## protolytic elimination of CH4 from AlH(CH3)2 + H2O2 to form AlH(CH3)(OOH) in the gas phase
CCSD(T)//ωB97X-D3(BJ) results
remark: the same calculation in ωB97M-V missed its lab check on activation energies
ΔH‡ (298 K, singlet path, vs. separated reactants): -5.6 kJ mol⁻¹

## Si2H6* dissociation to SiH3SiH2* + H* on F/Mo(321) with 10.8 F atoms/nm², 1.11 nm² of surface per periodic cell
harmonic transition-state theory on rev-vdW-DF2 results
remark: this method missed its lab check on clean surfaces' barriers; an adsorbate has partly split; an adsorbed state may be short-lived; it may split as it lands; the saddle is mainly another motion than the bond's breaking
base-10 logarithm of the forward reaction rate constant in s⁻¹ at 200 °C: 12.8
base-10 logarithm of the forward reaction rate constant in s⁻¹ at 300 °C: 12.9
base-10 logarithm of the forward reaction rate constant in s⁻¹ at 400 °C: 13.0

## HF-assisted B–F bond hydrolysis in aqueous [BF3-F]⁻, direct mechanism with no adduct intermediate, 3 additional explicit waters, etchant concentration 1 mol/L
ωB97M-V/SMD//B3LYP-D4 results
remark: this method missed its lab check; the change with temperature is unreliable
Gibbs energy of activation at 80 °C taken as the largest increase from the reactants or any preceding minimum: 147.3 kJ mol⁻¹
log10 of the Eyring rate constant per bond (s⁻¹) at 80 °C and 1 M etchant: -8.9

## α-Al2O3(1-102) (hydroxylated, terminal OH: 4.1 nm⁻², bridging OH: 4.1 nm⁻²), band of the bend of OH bonded to three Al (the 4th highest in wavenumber of 4 such; 2 modes per cell) at the reacting site after the step O-H* + SiMe3(NMe2) → O-SiMe3* + HNMe2, cell covering 1.2 square nanometres
PBEsol results
remark: not checked against measurements; the product may have lower forms; rough, from few k-points
infrared intensity per cell, sum of the two in-plane polarizations: 200 km/mol

## the aqueous cleavage of the Si-Si bond of Si(SiH3)F2-SiH3 (a cluster model of silicon) by OH⁻, 1 further explicit water, etchant at 1 mol/L, associative path
ωB97M-V/C-PCM//B3LYP-D4 results
remark: this method missed its lab check; no saddle was found, so a constrained structure stands in for it; in ωB97M-V/SMD it lies below a neighboring minimum, so is no barrier from that side; with so few waters the separated reactants lie too high, so the etchant seems too reactive
Gibbs free energy difference ΔG at 25 °C of transition state 1 (Si-O formation accompanied by H transfer) with respect to the sum of the isolated reactants: 27.3 kJ mol⁻¹

## Ru (P63/mmc), C_i-O_i defect pair, supercell, N_sites = 96
RPBE on rescaled r²SCAN geometries results
remark: not checked against measurements; may not be converged with the cell's size
Eb of the most stable configuration found (Eb > 0 for attraction): 0.025 eV

## a single Pd adatom at a B step (with a triangular microfacet) of Pt(111)
transition-state theory on RPBE with PBEsol's prefactor results
remark: the same calculation in r2SCAN+rVV10 missed its lab check on barriers; the program warned about an electronic state
interlayer mass-transport rate per path, hopping mechanism, downward, at 25 °C: 7500 s⁻¹
interlayer mass-transport rate per path, hopping mechanism, downward, at 100 °C: 380000 s⁻¹
interlayer mass-transport rate per path, hopping mechanism, downward, at 250 °C: 3.3e+07 s⁻¹
interlayer mass-transport rate per path, hopping mechanism, downward, at 400 °C: 4e+08 s⁻¹

## CH4* → CH3* + H* on Ni/Si-terminated NiSi(111) with 5.2 CH3/nm² preadsorbed, 1.16 nm² of surface per periodic cell
rev-vdW-DF2 results
remark: not checked against measurements
reaction energy relative to isolated adsorbed species, without coadsorbate interactions: 0.94 eV

## B1 N1 (F-43m), (100) face, 18.0 Å thick slab with B- and N-terminated faces, cleaved between planes 0.90 Å apart, relaxed in a (1×1) surface cell
r2SCAN results
remark: may depend on the slab's thickness
E_vac − EF (on the side cut with B outermost): 6.48 eV
E_vac − EF (on the side cut with N outermost): 7.87 eV

## Al1 N1, S_N–Si_Al complex, most favourable atomic arrangement for each defect charge
HSE06 results
remark: the pair may not be bound; not checked against measurements
lowest eigenvalue of the elastic dipole tensor in charge state +2, with the Fermi level at the VBM (positive for lattice expansion): 5.6 eV
middle eigenvalue of the elastic dipole tensor, charge state +2, EF at the valence band maximum (positive for lattice expansion): 7.6 eV
largest principal value of the elastic dipole tensor in charge state +2 with the Fermi level at the VBM (positive for lattice expansion): 23.1 eV

## Al1 As1, Zn_Al, defect charge of -1
r2SCAN results
4-atom average of the As net atomic charge (Bader) at 2.5 Å from the defect center: -1.78 e
12-atom average of the Al net atomic charge (Bader) at 4.0 Å from the defect center: 2.02 e

## beta-Ga2O3 (C2/m), Hf_Ga–N_O complex, most favourable atomic arrangement for each defect charge
DD-r²SCAN results
remark: the pair may not be bound; not checked against measurements
(2+/+) thermodynamic transition level above the valence band edge: 1.74 eV
pressure dependence of the (+2/+1) level above EV, d(ET − EV)/dP: -5 meV/GPa
d(EC − ET)/dp, +2/+1 level: 49 meV/GPa

## amorphous ternary oxide containing gallium and zinc in a mole ratio of 2 to 1, O atom (bonded to 2 Ga and 1 Zn; 3.78 Å from the defect) at interstitial H (charge -1; as a hydroxyl; nearest metals Ga at 2.5 Å, Zn at 2.5 Å, Zn at 2.5 Å, Zn at 2.6 Å and Ga at 2.7 Å)
r2SCAN results
remark: not checked against measurements; a learned potential made the glass; metals trap two of the electrons; includes a lasting rearrangement of the glass; without the cell's charged background, about 0.2 eV higher per unit of positive charge; with the core hole its sign may differ
initial-state O 1s binding energy relative to the average for oxygen in the defect-free film: 0.04 eV
initial-state O 1s core-level binding energy shift relative to the same atom in the defect-free structure: -0.02 eV

## single Ta atom inserted into an amorphous SiCN:H network with 39 at.% H, defect charge +2, EF at mid-gap, mean over cells (lowest-energy site in each)
DD-PBE0 on r²SCAN geometries results
remark: not checked against measurements; the glass is a bond-switching model; the glass settled further in some cells
solution energy with a gas-phase Ta atom as reference: -3.83 eV

## gas-phase ion-pair formation e⁻ + Zr(NMe2)3(O2CH) → Zr(NMe2)2(O2CH)⁺ + NMe2⁻ + e⁻
ωB97M-V//ωB97X-D3(BJ) results
remark: not checked against measurements
thermochemical threshold at 0 K: 8.50 eV

## Ir(cyclo[C(CH2)CHCHCHCH]) adsorbed on Ir(211) precovered with 3.7 O atoms per nm², 1.09 nm² of surface per periodic cell
optB88-vdW//rev-vdW-DF2 results
remark: the same calculation in rev-vdW-DF2 missed its lab check on clean surfaces; an adsorbate's ring lies on the surface, and has nearly left its metal; it binds differently on the clean surface
coverage-induced change in adsorption energy from the clean surface (positive if weaker): 0.90 eV

## W(CO)5⁻ formation by DEA to W(CO)5(py) with loss of pyridine in the gas phase, py: pyridine
ωB97M-V//ωB97X-D3(BJ) results
remark: not checked against measurements
thermochemical threshold at 0 K: -0.47 eV

## detachment of the CCHCHCHCH ring from Rh(cyclo[CCHCHCHCH])* on Rh(100), with both the ring and Rh remaining adsorbed
harmonic transition-state theory on r²SCAN+rVV10//rev-vdW-DF2 results
remark: the same calculation in rev-vdW-DF2 missed its lab check on barriers; an adsorbate's ring lies on the surface, and has nearly left its metal; the saddle has no imaginary mode on a rigid slab
base-10 logarithm of the forward reaction rate constant in s⁻¹ at 200 °C: 5.7
base-10 logarithm of the forward reaction rate constant in s⁻¹ at 300 °C: 6.9
base-10 logarithm of the forward reaction rate constant in s⁻¹ at 400 °C: 7.7

## a-In–Ga–Zn–O with cation ratio In:Ga:Zn = 2:1:3, O atom (bonded to 1 In, 1 Ga and 2 Zn; 3.71 Å from the defect) at interstitial H (charge -1; as H on metal; nearest metals In at 1.9 Å, In at 2.5 Å, In at 2.5 Å, Zn at 2.5 Å and Ga at 2.7 Å)
HSE06 on r²SCAN geometries results
remark: such values missed their lab check; a learned potential made the glass; usually not the lowest form at this charge
C_Q(¹⁷O): 1.77 MHz

## gaseous MoOCl(NH2), name: amidochlorooxomolybdenum
binary-encounter-Bethe (BEB) theory on G0W0 levels//ωB97X-D3(BJ) results
remark: not checked against measurements; a ground state's spin is unsure
kiz (Maxwellian, Te = 2 eV): 3.9e-16 m³/s
kiz (Maxwellian, Te = 3 eV): 3e-15 m³/s
kiz (Maxwellian, Te = 5 eV): 1.8e-14 m³/s
kiz (Maxwellian, Te = 10 eV): 9.2e-14 m³/s

## S on Si's site with added H near the interface of SiO2 on Si0.75Ge0.25(001) strained to Si, 3.9 Å into the Si0.75Ge0.25 from interface 1
HSE06 results
remark: one site in one model
total spin magnetisation in charge state -1: 0.00 μ_B

## gaseous SbH2(NHMe), name: dihydrido(methylamido)antimony
binary-encounter-Bethe (BEB) theory on G0W0 levels//ωB97X-D3(BJ) results
remark: not checked against measurements
10 eV total electron ionisation (EI) cross-section: 0.204 Å²
12 eV total electron ionisation (EI) cross-section: 0.923 Å²
15 eV total electron ionisation (EI) cross-section: 2.46 Å²
20 eV total electron ionisation (EI) cross-section: 5.16 Å²
30 eV total electron ionisation (EI) cross-section: 8.70 Å²
50 eV total electron ionisation (EI) cross-section: 11.1 Å²

## OH-terminated amorphous SiO2 (4.1 OH nm⁻²), band of the antisymmetric deformation of CH3 bonded to O (2 modes per cell) at the reacting site after the step O-H* + SiMe3(OMe) → O-SiMe2(OMe)* + CH4, cell covering 1.5 square nanometres
PBEsol results
remark: such values missed their lab check in r2SCAN+rVV10; one small patch, and a learned potential made the glass; the product may have lower forms
harmonic vibrational frequency (intensity-weighted average): 1424 cm^-1

## reaction Al(CH3CH(CH2)CH3)* → Al* + CH3CH(CH2)CH3* on Al/Cu-terminated θ-CuAl2(101)
r²SCAN+rVV10//rev-vdW-DF2 results
remark: this method puts whole depositions too far uphill
reaction energy relative to isolated adsorbed species, without coadsorbate interactions: -0.02 eV